Simulation summary

At the PBEsol level, shandite-type In2Ni3Se2 (uniaxial strain ε = -1% along [1-100]) shows an average transverse strain of 0.343 %.
According to PBEsol, NiCoAs (space group Pnma) has a volume of 12 Å^3/atom.